Computed values

At the r2SCAN+rVV10 level, the (10-3) face of titanium tritelluride (TiTe3) (space group P2_1/m) (remark: perhaps lowered by a distortion) shows a surface formation energy of 0.26 J/m2.
Experiment gives Ge (Fd-3m) a cohesive energy of 374.5 kJ/mol (heat of sublimation). Experiment gives Ge (fcc, Fd-3m) a density of 5.32 g/cm³ (293 K). At the r²SCAN level, germanium (Ge) (space group P2_1) shows a calculated density of 5.76 g cm⁻³, an energy relative to competing phases of 181 meV per atom and a crystal binding energy relative to isolated atoms of 3.70 eV per atom.
At the r²SCAN level, W2Fe3Co (space group R-3m) shows a magnetic moment per atom of 1.51 μB/atom.
At the HSE level, MgBe3O4 (space group Pca21) shows a volume of 7.7 Å³ per atom.
At the HSE06 with spin-orbit coupling level, zinc tin antimonide (ZnSnSb2) (space group F-43m) shows a HSE06 band gap including spin–orbit coupling of 0.00 eV and a signed inversion gap at the HSE06 level (positive if normal, negative if inverted) of -0.39 eV.
According to GGA-PBEsol, the (321) surface of Ca4MgPdSi2 (space group I4/mcm) has a work function Φ of 3.23 eV.
At the r²SCAN level, TiWN3 (space group Cmcm) shows an enthalpy of formation of -0.92 eV per atom.
At the r²SCAN level, the (11-20) surface of LiLaGe (space group P63mc) shows a surface formation energy of 0.91 J/m2.
According to r2SCAN+rVV10, SrY2Te4 (space group Pnma) has a shear modulus of 21 GPa and a Young's modulus of 55 GPa.
According to r2SCAN+U, MgMn2MoO6 (space group R3) has a calculated smallest valence-to-conduction band separation at the same k-point of 1.45 eV.
At the PBEsol+DMFT at 600 K with a fixed double counting, paramagnetic level, TiMoMn4 (space group F-43m) (double counting: fixed, bands: pbesol, kelvin: 600) shows a DMFT gap in the paramagnetic phase of 0.0 eV, an effective mass enhancement from dynamical mean-field theory of 2.14, a linear specific-heat coefficient γ (DMFT, per f.u.) of 60.9 mJ/(mol K²), a maximum single-axis long-lived local moment of the paramagnetic phase from DMFT of 1.16 μ_B and a largest unscreened (instantaneous) local moment along one axis within DMFT of 2.38 μ_B.
According to r²SCAN, MnCoGe2 (space group Pmmm) has a calculated density of 7.43 g cm⁻³, an energy relative to competing phases of 99 meV per atom, a crystal binding energy relative to isolated atoms of 4.01 eV per atom and an electronic density of states at the Fermi level N(EF) of 0.32 per eV per atom.